DFT results

At the r2SCAN meta-GGA level, rhombohedral C₂MgSi₂ (R3̄m, No. 166) shows a shear modulus of 147 GPa and an E of 341 GPa.
At the r²SCAN+D4 level, monoclinic SbTe₅ (C2, No. 5) shows a shear modulus of 10 GPa and an E of 25 GPa.
According to r2SCAN meta-GGA, triclinic CrSi₁₅Ta₄₈ (P1, No. 1) has a shear modulus of 81 GPa and an E of 215 GPa.
At the r2SCAN meta-GGA level, rhombohedral B₁₃Be₃N₁₅ (R3m, No. 160) shows a shear modulus of 281 GPa and an E of 655 GPa.
According to r2SCAN meta-GGA, hexagonal Ag₃Zn₄ (P6₃/m, No. 176) has a shear modulus of 31 GPa and an E of 85 GPa.
At the r2SCAN meta-GGA level, orthorhombic Ni₂TiZr₂ (Pnnm, No. 58) shows a shear modulus of 41 GPa and an E of 112 GPa.
At the r²SCAN+rVV10 level, monoclinic NO₃Rb₂SrTa (Pc, No. 7) shows a shear modulus of 37 GPa and an E of 92 GPa.
According to r2SCAN meta-GGA, orthorhombic Au₂Gd₄O₉ (Pbcn, No. 60) has a shear modulus of 59 GPa and an E of 154 GPa.
At the r2SCAN meta-GGA level, tetragonal AsCaO₈PZr (I4̄m2, No. 119) shows a shear modulus of 72 GPa and an E of 186 GPa.
At the r2SCAN meta-GGA level, GdCu18In9Ga8O36 (P-3m1) shows a shear modulus of 44 GPa and an E of 120 GPa.
At the r2SCAN meta-GGA level, tetragonal Bi₂HfPt₅ (I4/mmm, No. 139) shows a shear modulus of 39 GPa and an E of 103 GPa.
At the r²SCAN+rVV10 level, cubic CaCl₆Cs₂Zn (Fm3̄m, No. 225) shows a shear modulus of 18 GPa and an E of 47 GPa.
According to r2SCAN meta-GGA, tetragonal AgBaLiS₄Sn (I4̄, No. 82) has a shear modulus of 18 GPa and an E of 47 GPa.
At the r²SCAN+U+rVV10 level, PbTi2Si2O(PO4)6 (R-3) shows a shear modulus of 21 GPa and an E of 54 GPa.
At the r²SCAN+rVV10 level, Cs4In3AlSi2P8 (P21212) shows a shear modulus of 21 GPa and an E of 52 GPa.
According to r2SCAN meta-GGA, orthorhombic O₇P₂Th (Cmcm, No. 63) has a shear modulus of 18 GPa and an E of 45 GPa.